DFT results

When C₂GeSc₆Si [No. 225] (-1.6% biaxial strain in the (001) plane) is calculated with DFT (PBEsol), the computed band gap is 0.0 eV. We ran HSE06 hybrid DFT on BeMn₂O₃ [No. 44] (on the lattice of BeZn2O3) and found that its computed band gap is 1.6 eV. Experimentally, unstrained CSi (2H, P63mc) has a band gap of 3.3 eV. When 2H-CSi [No. 186] (-4.5% uniaxial strain along [0001], other dimensions held) is calculated with DD-RSH-CAM, the computed band gap is 3.4 eV. When Cd₂Hg₂S₅Zn [No. 119] is calculated with PBE0, the computed band gap is 2.1 eV. When Zn3SSe2 [P3m1] is calculated with SCAN, the computed band gap is 1.9 eV. We ran HSE06 hybrid DFT on CN₅Ta₆ [No. 38] and found that its computed band gap is 0.0 eV. When AsBa₄Cl₅ [No. 71] is calculated with HSE06 hybrid DFT, the computed band gap is 2.3 eV. We ran optPBE-vdW on MgScTi [P3m1] and found that its computed band gap is 0.0 eV. When Ga₂LaPdZn [No. 22] is calculated with r²SCAN+SOC, the computed band gap is 0.0 eV. When CdMg₂Se₄Zn [No. 8] is calculated with HISS, the computed band gap is 3.0 eV. We ran DD-r²SCANH on Cl₄CuGa [No. 82] (-2% biaxial strain in the (001) plane) and found that its computed band gap is 5.5 eV. We ran HSE06 hybrid DFT on AlCo₂Ni [No. 123] (at 6 GPa) and found that its computed band gap is 0.0 eV. We ran HSE06 hybrid DFT on CdK₂O₄Pb [No. 121] and found that its computed band gap is 2.3 eV. We ran M06 on sulvanite-type Cu₃Te₄V [No. 215] and found that its computed band gap is 2.0 eV. We ran HSE06 hybrid DFT on Ti₂Zn₃Zr [No. 123] and found that its computed band gap is 0.0 eV. When Ba2Sr2P2O [I4/mmm] is calculated with DFT (PBEsol), the computed band gap is 0.5 eV.